formula & experiment & method & remark & result \\
\hline
TiSi2 on Si(111), with segregated Sb & - & r²SCAN with HSE06 band edges & this method failed its lab check & electron barrier 0.35 eV; hole barrier 0.77 eV \\
interface between ZrCr2 and H-terminated diamond (100) & - & r²SCAN with HSE06 band edges & this method failed its lab check & electron barrier 3.49 eV; hole barrier 1.80 eV \\
P-62m Pd2Ge (10-10)/Fm-3m SrS (100) interface & - & r²SCAN+rVV10 with HSE06 band edges & this method failed a lab check: a barrier's change between two metals on one substrate & electron barrier 1.33 eV; hole barrier 2.08 eV \\
Pm-3m NbO(100) on F-43m Li2AgSb(100) & - & r²SCAN+rVV10 with HSE06 band edges & this method failed a lab check: a barrier's change between two metals on one substrate & electron barrier 0.98 eV; hole barrier -0.31 eV \\
interface between Nb4N5 and ZnS (110) & - & r²SCAN with HSE06 band edges & this method failed its lab check & electron barrier 1.42 eV; hole barrier 1.94 eV \\
HfRu on 3C-SiC(110) & - & r²SCAN with HSE06 band edges & this method failed its lab check & electron barrier -0.08 eV; hole barrier 2.30 eV \\
NiSb2 on H-terminated diamond(110) & - & r²SCAN with HSE06 band edges & this method failed its lab check & electron barrier 4.90 eV; hole barrier 0.40 eV \\
P-6m2 MoP(10-10) on R3m BaTiO3(11-20) & - & r²SCAN+rVV10 with HSE06 band edges & this method failed a lab check: a barrier's change between two metals on one substrate & electron barrier 0.21 eV; hole barrier 3.45 eV \\
interface between Pt and 3C-SiC (100) & Pt on SiC (3C): Schottky barrier for electrons 1.35 eV (n-type, after sintering up to 800 C, interface reacted to silicide and carbide) & r²SCAN with HSE06 band edges & this method failed its lab check & electron barrier 0.86 eV; hole barrier 1.36 eV \\
interface between Nb6C5 and In2AsP (001) & - & r²SCAN with HSE06 band edges & this method failed its lab check & electron barrier -0.18 eV; hole barrier 0.93 eV \\
Pt (111) coating on WO3 (010) & - & r²SCAN+rVV10 with HSE06 band edges & - & electron barrier 0.13 eV \\
a-Nb0.8Ti0.2O2.06N0.23/4H-SiC stack & - & r²SCAN with hybrid band edges & a learned potential made the glass; this method failed a lab check: barrier for electrons & electron barrier -0.42 eV \\